Computed values

| compound | symmetry | case | functional | calculated E_g [eV] | experiment |
|---|---|---|---|---|---|
| InGaP₂ | P3m1, no. 156 | (112̄0) face, thickness t = 4.0 Å | vdW-DF-cx | 1.9 | bulk Ga0.5In0.5P (alloy, F-43m): band gap = 1.85 eV (direct) |